Simulation summary

compound	space group	system	method	remark	result
orthorhombic Pca2₁ Hf₀.₅Zr₀.₅O₂	-	Hf₁₆Zr₁₆O₆₄ SQS (one configuration), (101) film strained biaxially by +2%, collective polarization reversal with role reversal of polar and spacer layers	r²SCAN+rVV10	not checked against measurements; another path to the same state is lower	barrier height for polarization switching 82.2 meV per formula unit
baddeleyite-type HfO₂	-	La substitutional on Hf neighboring a Si substitutional on Hf (La_Hf–Si_Hf), charge 0, spin 1/2, about C1 symmetry, nucleus: Hf with 7 O at 2.04 to 2.23 Å, 2.17 Å from the atom with the most spin	DD-PBE0 on HSE06 geometries	a lower, rearranged state exists; the isotropic part lacks core polarization	isotropic hyperfine coupling constant of ¹⁷⁷Hf -9.76 MHz; ¹⁷⁷Hf anisotropic hyperfine parameter b (A∥ = a + 2b) -0.50 MHz
pristine Pd(111)	-	C atom (bonded to 3 H and C) of intact adsorbed acetic acid, θ = 0.95 nm⁻²	PBEsol ΔSCF on r²SCAN+rVV10 geometries	the hole is probably overscreened in this small cell; a charge-transfer final state, so the main line may lie higher	E_B(C 1s) (E_F = 0, calibrated to one experimental line) 285.54 eV
aqueous Si–N cleavage of the Si(NH₂)F₂-N(SiH₃)₂ cluster model of SiN_x with water as the reactant and H₃PO₄ as the promoter	-	3 added explicit waters, c(etchant) = 1 mol/L, associative path instead of the lowest path located	LC-ωPBE-D3(BJ)/SMD//B3LYP-D4	this method missed its lab check; ωB97M-V's Si-N barriers are far below those from measured etch rates	Gibbs free energy of activation ΔG‡ at 25 °C for the greatest climb from the reactants or any previously reached minimum 53.1 kJ mol⁻¹
amorphous In-Ga-Zn oxide (In:Ga:Zn = 3:2:1)	-	H atom (of a hydroxyl; nearest O at 0.973 and 2.31 Å; its O has Ga at 2.10 Å (which has 5 O), In at 2.14 Å (5 O), In at 2.33 Å (6 O)) at interstitial H (charge -1; as a hydroxyl; nearest metals Ga at 2.6 Å, In at 2.7 Å, In at 2.8 Å, In at 3.0 Å and In at 3.4 Å)	LAK on r²SCAN geometries	such values missed their lab check, which had only other elements; a learned potential made the glass; it may ionize in a larger cell; metals trap two of the electrons, and in HSE06 such forms are almost never as stable as charge +1	²H C_Q 0.275 MHz; asymmetry parameter η of the electric field gradient tensor 0.03
CoAl	Pm-3m	Br bound to the Al vacancy, Br with 8 Co and 6 Al neighbors	r2SCAN meta-GGA	run without spin, though r2SCAN would give the crystal moments; rough, from a coarse k-mesh	relaxation volume ΔV_rel 7.8 Å3
Ta₄N₅	I4/m	Mo substitutional on Ta (Mo_Ta)	r2SCAN meta-GGA	-	partial charge on molybdenum from Bader analysis 1.43 e; magnetic moment on the Mo atom 0 μ_B; relaxation volume ΔV_rel -0.7 Å3; closest Mo-N contact 2.12 Å
Si(110), with one H on each top Si atom, then modified (added HCl: 4.8 per nm²)	-	recoil ejection of Cl from the surface, kick along the outward normal to the Cl atom, which has 1 Cl-Si bond to the surface and is outermost, 1.25 nm² cell at 0 K	r²SCAN molecular dynamics	this method missed its lab check on differences between elements' cohesive energies; from the kinematics of one elastic head-on hit from behind, so not a sputtering threshold	minimum He ion energy needed to transfer the threshold recoil energy 12.7 eV; minimum Ne ion energy needed to transfer the threshold recoil energy 5.02 eV; minimum Ar ion energy needed to transfer the threshold recoil energy 4.66 eV; minimum Kr ion energy needed to transfer the threshold recoil energy 5.56 eV; minimum Xe ion energy needed to transfer the threshold recoil energy 6.93 eV; electron energy E_e required to produce the threshold recoil in a head-on elastic collision 70.2 keV
a-InGaZnO₄ (6.9 OH/nm²)	-	reaction O-InEt2* + H2O → O-InEt(OH)* + C2H6 (co-reactant's ligand exchange; following O-H* + InEt3 → O-InEt2* + C2H6; the grafted In is bonded to two O of the surface), 1.16 nm² surface cell	transition-state theory on r²SCAN+rVV10	this method missed its lab check on barriers; one patch of a glass that a learned potential made; other bonds change too; the barrier may be largely the molecule's release from another site	log10 of the reaction rate per free site (s⁻¹) from the gas phase at 1 Torr and 200 °C -1.4; log10 of the reaction rate per free site (s⁻¹) from the gas phase at 1 Torr and 300 °C -0.8; log10 of the reaction rate per free site (s⁻¹) from the gas phase at 1 Torr and 400 °C -0.4; log10(k_f/s⁻¹) at 100 °C starting from the adsorbed pre-reaction complex -3.8; log10(k_f/s⁻¹) at 200 °C starting from the adsorbed pre-reaction complex -0.4; log10(k_f/s⁻¹) at 300 °C starting from the adsorbed pre-reaction complex 1.8
interfacial diffusion of Ga along the N-terminated Cu(111)–TiN(111) coincidence boundary	-	commensurate 4:3 interface supercell, rotated 30°, TiN strained -2.4%/-2.4%	RPBE	the same calculation in r2SCAN missed its lab check; an idealized interface	energy of the segregated solute minus that at its most stable site in bulk Cu 0.00 eV
GaSb	F-43m	copper interstitial at the Ga-core 30-degree Shockley partial, Burgers vector 1/6⟨112⟩, line along ⟨110⟩, glide plane (111), core structure: glide set, with its core atoms paired along the line, one defect per 17.3 Å of line	HSE06 on r²SCAN geometries	the same calculation in r2SCAN missed its lab check in Si; includes the potential of a charged line, which depends on the cell; an electronic state is unsure	binding energy to the dislocation in charge state +1 (positive = attractive) 0.46 eV
amorphous In-Ga-Zn oxide (In:Ga:Zn = 2:3:1)	-	O atom (bonded to 4 Ga; 2.54 Å from the defect) at an O vacancy holding two H (charge 0; as two H on metals; the missing O was bonded to 1 In, 2 Ga and 1 Zn; nearest metals Ga at 2.0 Å, Ga at 2.2 Å, In at 2.3 Å, Zn at 2.8 Å and Ga at 3.4 Å)	r2SCAN meta-GGA	such values missed their lab check; a learned potential made the glass	C_Q(¹⁷O) 3.56 MHz; asymmetry parameter η of the electric field gradient tensor 0.43